Computed values

[PBE+D3(BJ)] CaBiS2F (P4/nmm, #129), nanosheet, 1 layer: orientationally averaged effective hole mass (harmonic average) = 0.093 m_0
[PBEsol] WTeMoO9 (P3m1, #156) (remark: doubtful): orientationally averaged effective hole mass (harmonic average) = 1.502 m_0
[LDA] Sc3In2N5 (C2/m) (remark: doubtful): orientationally averaged effective hole mass (harmonic average) = 0.762 m_0
[rSCAN] Na2Zn3Te4 (P-43m, #215): orientationally averaged effective hole mass (harmonic average) = 0.306 m_0
[LDA] ordered SnS1.5Se0.5 (Cm, #8), nanosheet, 1 layer: orientationally averaged effective hole mass (harmonic average) = 0.439 m_0
[MS2] YAlO3 (R-3c, #167): orientationally averaged effective hole mass (harmonic average) = 0.951 m_0
[LDA+SOC] MgSnPbBr6 (P312, #149): orientationally averaged effective hole mass (harmonic average) = 0.516 m_0
[PBEsol] ordered Sc0.5In0.5N (P4/mmm, #123) (remark: doubtful): orientationally averaged effective hole mass (harmonic average) = 0.506 m_0
[PBE] Ga2Al2SiO8 (C2/m): orientationally averaged effective hole mass (harmonic average) = 3.617 m_0, Hill shear modulus = 97.24 GPa, Hill Young's modulus EH = 245.6 GPa, Hill-averaged Poisson ratio = 0.263, longitudinal wave speed cL in a polycrystal = 8.318 km s⁻¹
[LDA] Bi3SbTe6 (Cm) (remark: doubtful: the gap is so narrow that the bands may be inverted): orientationally averaged effective hole mass (harmonic average) = 0.140 m_0
[LDA] alpha-V2O5 (Pmmn, #59): orientationally averaged effective hole mass (harmonic average) = 3.068 m_0
[PBE] LaYTaNbO8 (C2): orientationally averaged effective hole mass (harmonic average) = 1.767 m_0, ΔH_mix relative to LaYNb2O8 (C2) and LaYTa2O8 (C2) = 0.995 meV/atom